crystal; case; functional; remark; result
a-InGaZnO (In:Ga:Zn = 1:1:4); 48 Zn atoms, pristine structure from quench run 2; LAK on r2SCAN geometries; "such values missed their lab check; a learned potential made the glass"; "absolute zinc-67 quadrupolar coupling C_Q averaged over all zinc atoms 20.8 MHz; mean absolute ⁶⁷Zn quadrupolar coupling constant C_Q over the 42 sites coordinated by 4 O atoms 21.5 MHz; mean absolute ⁶⁷Zn quadrupolar coupling constant C_Q over the 6 sites coordinated by 5 O atoms 16.3 MHz"
Si4O5N2 on Si(001); Si dangling bond (backed by three Si, a model of the Pb1 centre) near the interface, 1.0 Å into the Si from interface 2, total charge -1, reaction: Si-H → bare Si + H in a nearby bond; HSE06 + transition-state theory with a kT/h prefactor; "one path at one site in one model; a carrier stays in the bands, so the reacting atoms have another charge; this method missed its lab check"; "base-10 logarithm of the zero-point-corrected forward rate in s⁻¹ at 125 °C -17.7; base-10 logarithm of the zero-point-corrected forward rate in s⁻¹ at 400 °C -5.0"
R3m-structured InGaZnO4 with 7.7×10²⁰ Ta atoms per cubic centimeter in place of 6.25% of its Ga atoms; Ga and Zn on separate crystal planes, periodically arranged neutral dopants, cell fixed to the undoped r2SCAN one, spin-orbit interaction omitted; LAK on r2SCAN geometries; not checked against measurements; number of free electrons per dopant atom 2
La2O3(0001) (hexagonal, bare surface); reaction La(OCH3)2* + CH3OH(g) → La(OCH3)3* + H* (on O) at a top La atom (originally bonded to 6 O), 1.20 nm² slab cell; RPBE//r2SCAN+rVV10; not checked against measurements; reaction energy of the ligand uptake step -0.79 eV